MgHf2ZrN4 [I4/mmm] by r²SCAN → net magnetization 0.00 μ_B/atom
ZrSn$_2$O$_6$ [Pbcn, orthorhombic] by r²SCAN → net magnetization 0.00 μ_B/atom